a-InGaZnO₄, O atom (bonded to 1 In and 2 Ga; 2.96 Å from the defect) at an O vacancy holding two H (charge +2; as one H on metal and a hydroxyl; the missing O was bonded to 2 In and 1 Ga; nearest metals Ga at 1.8 Å, In at 2.1 Å, In at 3.0 Å, Ga at 3.7 Å and Ga at 3.7 Å) by HSE06 on r2SCAN geometries (remark: such values missed their lab check; a learned potential made the glass) -> C_Q(¹⁷O) 5.43 MHz